DFT results

S solute atom at the [001] symmetric tilt Σ5 (210) grain boundary in face-centred cubic Cu, one solute atom per 0.86 nm² | GGA-PBEsol (remark: only its sign in r2SCAN was checked against measurements) | ΔW_sep per solute atom (Rice-Wang), solute at the most stable site of either fracture surface, negative for embrittlement: -1.37 eV
H at the Σ5 (210)[001] symmetric tilt grain boundary in bcc Mo, one solute atom per 0.89 nm² | RPBE (remark: only its sign in r2SCAN was checked against measurements) | solute-induced change in the work of separation per solute atom in the Rice-Wang model, solute staying where cleavage leaves it (negative = embrittling): -0.54 eV
Mn atom at the [1-210]-axis symmetric tilt grain boundary on the (10-12) plane of hcp Ru, one solute atom per 0.69 nm² | GGA-PBEsol (remark: only its sign in r2SCAN was checked against measurements) | solute-induced change in the work of separation per solute atom in the Rice-Wang model, solute staying where cleavage leaves it (negative = embrittling): 0.38 eV
Ni-site Ru at the [1-10] symmetric tilt Σ3 (111) grain boundary in CsCl-type NiAl, one solute atom per 0.57 nm² | r2SCAN meta-GGA (remark: not checked against measurements) | ΔW_sep per solute atom (Rice-Wang), solute at the most stable site of either fracture surface, negative for embrittlement: 0.01 eV | change in ideal work of separation per area, solute in its most stable free-surface site on either side: 0.00 J/m^2 | energy to transfer the solute from a substitutional site in bulk NiAl to its most stable site on either fracture surface: -0.17 eV
sulfur at the Σ9 (221)[1-10] symmetric tilt grain boundary in fcc iridium, one solute atom per 0.89 nm² | RPBE (remark: only its sign in r2SCAN was checked against measurements) | ΔW_sep per solute atom (Rice-Wang), solute at the most stable site of either fracture surface, negative for embrittlement: -3.45 eV